{"compound": "CaCo2Sb2 (101) surface", "space_group": "I4/mmm, tetragonal", "system": "t_film = 11.8 Å", "method": "GGA-PBEsol", "remark": "doubtful", "density of electronic states g(E) within roughly 0.2 eV on either side of the Fermi level [states/eV per atom]": 0.833, "spin polarisation near the Fermi level [%]": 25.01, "largest atomic spin magnetic moment [μ_B]": 0.645}
{"compound": "TiMo5Pt2", "space_group": "P-4m2, tetragonal", "system": "neutral V_Ti center, 32-site supercell, all Δμ = 0 relative to the elemental phases", "method": "GGA-PBEsol", "formation energy E_f [eV]": 3.44}
{"compound": "Mg4In3 (110) surface", "space_group": "Immm, orthorhombic", "system": "t_film = 7.8 Å", "method": "r²SCAN", "work function φ [eV]": 3.90}
{"compound": "Y2Sc2BBr5", "space_group": "C2/m", "system": "Cl substituting for Br (next to 3 Sc and 1 Y), 1 in 15", "method": "r²SCAN", "substitution energy [eV]": -0.44}
{"compound": "ThCr2Si2-type BaRu2As2 (101) surface", "system": "t_film = 3.9 Å", "method": "GGA-PBEsol", "electron affinity χ [eV]": 4.24}
{"compound": "LaScP", "space_group": "I4/mmm", "system": "(100) surface, 6.3 Å film", "method": "GGA-PBEsol", "work function φ [eV]": 3.01}
{"compound": "RhNiCu2", "space_group": "I-4m2", "system": "(100) surface, 7.3 Å film", "method": "r²SCAN", "remark": "doubtful", "specific surface energy [J m⁻²]": 2.07}
{"compound": "NbMoN (100) surface", "space_group": "P4/nmm, tetragonal", "system": "t_film = 6.1 Å", "method": "HISS", "remark": "doubtful: it includes the strain energy of another functional's geometry", "specific surface energy [J m⁻²]": 3.51}
{"compound": "CaCuAl", "space_group": "I4/mmm, tetragonal", "system": "neutral Al_i center, 30 atoms per supercell", "method": "r²SCAN", "largest atomic shift in the host crystal [Å]": 1.081}
{"compound": "Y2SnC", "space_group": "P63/mmc, hexagonal", "method": "WC", "remark": "doubtful: it includes the strain energy of another functional's geometry", "E_form [eV/atom]": -0.66}
{"compound": "ordered Ga0.75Al0.25P0.25As0.75 (11-20) surface", "space_group": "P3m1, trigonal", "system": "t_film = 9.9 Å", "method": "r2SCAN+D4", "valence band maximum below the vacuum level [eV]": 5.52}
{"compound": "Mo3Ni", "space_group": "Pm-3n, cubic", "method": "mBEEF", "density of electronic states g(E) within roughly 0.4 eV on either side of the Fermi level [states/eV per atom]": 1.047}